Calculated properties

| Formula | Space group | System | Method | Volume [Å³/atom] |
|---|---|---|---|---|
| SnSi7 | P3m1 | +1% biaxial strain in the (0001) plane | GFN1-xTB (tight binding) | 23.4 |